When Tl2V8O21 in C2/m, #12 is calculated with r2SCAN shifted to the HSE06 gap, the computed onset above band gap is 0.37 eV, the onset of direct absorption at 10 per μm is 3.03 eV, the direct absorption at 589 nm is 0.00 per μm and the efficiency of an ideal solar cell 0.5 μm thick by direct absorption is 8.4 %.

We ran DFT (r2SCAN) on Y2Ta4Al3C3 in C2/c and found that its mean Bader basin volume (Y) is 14.8 Å³, its mean Bader basin volume (Ta) is 15.6 Å³, its mean Bader basin volume (Al) is 20.5 Å³ and its mean Bader basin volume (C) is 12.7 Å³.

When CrO(OH) in R3m is calculated with r2SCAN+U+rVV10, the elastic constant (C11) is 284 GPa, the elastic constant (C12) is 79.6 GPa, the elastic constant (C13) is 53.3 GPa, the elastic constant (C33) is 236 GPa, the elastic constant (C44) is 17.1 GPa and the elastic constant (C14) is -0.6 GPa.

We ran r2SCAN shifted to the HSE06 gap on Na2Ni2ZrS4 in P-1 and found that its refractive index at long wavelengths is 3.44, its electronic permittivity is 11.8, its refractive index at 589 nm is 3.11, its birefringence at long wavelengths is 1.437, its birefringence at 589 nm is 1.087 and its onset of direct absorption at 1 per μm is 0.87 eV.